Mg4NiO5 (space group I4/m), temperature: 300 / Boltzmann equation in PET-OMat, on a structure that the potential relaxed and DFT didn't / off-diagonal share of the lattice thermal conductivity at 300 K in an MLIP-based BTE calculation: 3.62 % / fractional four-phonon scattering rate Γ4/Γ_tot of heat-carrying phonons at 300 K from the Boltzmann transport equation (BTE) using an ML interatomic potential: 7.0 % / MLIP-BTE mean free path Λ50 at 50% thermal conductivity accumulation at 300 K: 75.4 nm / a-axis lattice thermal conductivity at 300 K (BTE, machine-learned potential): 19.95 W/(m K) / lattice thermal conductivity along the b axis at 300 K from the Boltzmann transport equation with a machine-learning potential: 19.95 W/(m K) / c-axis phonon thermal conductivity κph at T = 300 K (Boltzmann transport equation, MLFF): 23.08 W/(m K)
monoclinic CuAu3Ga2Al2Te8 (space group P2, No. 3) / AMSET without the carriers' screening of phonons (r²SCAN's bands fitted to HSE06's, with spin-orbit coupling) / Fröhlich scattering fraction for holes in the impurity-free crystal at 600 K: 89 % / thermoelectric power factor (PF) anisotropy ratio, best/worst axis, with hole doping optimized for the best axis (AMSET, T = 600 K): 6.4 / peak thermoelectric power factor (PF) for holes along the most favorable axis calculated with AMSET at 600 K: 30.6 μW/(cm K²) / electrical conductivity σ computed with AMSET for 10¹⁹ cm⁻³ hole doping at 600 K: 16 S/cm / hole mobility at p = 10¹⁹ cm⁻³ and 600 K (AMSET): 10 cm2/V·s
monoclinic CsKFe2Si2O8 (space group P21, No. 4) / r²SCAN+U+rVV10 / compression modulus: 34 GPa
tetragonal Hf3C2N (space group I4/mmm, No. 139) / DFT (r2SCAN) / total magnetic moment per atom: 0.00 μB per atom
Sr2AlIrAsO3 (space group P4/nmm) / DFT (r2SCAN) / cell volume per atom: 15.0 Å³ per atom
cubic Ca6Sn2NH (space group Fm-3m, No. 225) / DFT (r2SCAN) / volumetric mass density: 3.46 g/cm³ / energy relative to competing phases: -55 meV atom⁻¹ / cohesive energy: 3.54 eV/atom
rhombohedral Mn2Co4GeSi (space group R-3m, No. 166) / DFT (r2SCAN) / ΔHf: -0.38 eV/atom
tetragonal Ta3Nb6H5O7 (space group P4/mmm, No. 123) / DFT (r2SCAN) / total magnetic moment per atom: 0.00 μB per atom